DFT results

rev-vdW-DF2//r²SCAN+rVV10 gives the etch step (*Ge)(*Si)SiCl2 + HCl(g) → (*Si)SiCl3 + *GeH (HCl breaking the Si-Ge back bond; once the site has reacted with 1 Cl2; Ge in place of one of the site's Si neighbours) on (2×1)-reconstructed Si(100) carrying one Cl on every dimer atom (1.18 nm² cell) (remark: r2SCAN+rVV10 missed its lab check on barriers; includes the strain of a crowded layer) an intrinsic activation energy (relative to the adsorbed reactant) of 1.30 eV, a transition state energy with respect to the separated reactants of 1.23 eV, a reverse activation energy of 1.94 eV and an effective barrier, defined as the largest rise from any state to a later state of 1.30 eV.

RPBE//r²SCAN+rVV10 gives the etch step (*O)SiF3 + CF4(g) → *OCF3 + SiF4(g) (CF4 breaking the last Si-O back bond; once the site has reacted with 2 HF) on α-cristobalite SiO2(101) with 4.9 F per nm² (1.63 nm² cell) (remark: r2SCAN+rVV10 missed its lab check on barriers) an energy barrier from the adsorbed reactants to the transition state of 4.11 eV, a TS energy relative to isolated reactants of 4.43 eV, a reverse barrier from the adsorbed products of 4.31 eV and an overall Ea (max. rise from any state to a later one, incl. desorption) of 4.43 eV.

ωB97M-V//r²SCAN+rVV10 predicts that the reaction BH2* + H* → BH* + H2(g) (elimination from an adsorbed fragment; the group's H leaves with the other site's H) at the two atoms of one dimer (Ge-BH2 and Ge-H) on H-terminated Si(001)-(2×1) except at the reaction site (2.36 nm² cell) (remark: not checked against measurements; other bonds change too; the surface rearranged as it relaxed) has an E_act, measured from the start of the reaction coordinate of 1.77 eV and a reverse barrier from the adsorbed products of 0.17 eV.

rev-vdW-DF2//r²SCAN+rVV10 gives the reaction Mo(PhEt)2 → C16H19Mo* + H* (by C-H scission; Mo(PhEt)2 = bis(ethylbenzene)molybdenum) at a full inhibitor layer of aniline (bound by aniline → C6H6N* + ½ H2; 2.0 per nm²), less one molecule per cell, on bare W(110) (1.48 nm² cell) (remark: not checked against measurements) an Ea from the adsorbed state of 0.36 eV.